According to r2SCAN+rVV10, the 2D heterostructure Mo0.5W0.5Te2/PtTeS (remark: unreliable, as it has next to no gap) has an interlayer adhesion energy of 18.09 meV/Å^2, a van der Waals gap of 3.45 angstrom and an interface dipole of -0.622 eV. At the r2SCAN+rVV10 level, Ni3S2 (01-12)/ZrC (100) shows a work of separation of 2.94 J m⁻², a shortest nearest-neighbor distance across the interface of 1.83 angstrom and a contact potential difference (CPD) of 0.85 eV. At the r2SCAN+rVV10 level, Y2SiO5 (20-1)/Nb (110) (remark: an idealized interface; this method failed its lab check) shows an inverse interfacial capacitance density in the optical limit of -1.2 m²/F and an EOT increase with ions held fixed of -0.4 angstrom. At the r2SCAN+rVV10 with HSE06 band edges level, Fm-3m LuN(100) on P4/nmm SrTiN2(001) shows a valence band discontinuity ΔEv (positive if higher in LuN) of 0.11 eV and a conduction band discontinuity ΔEc (positive if higher in LuN) of -0.74 eV.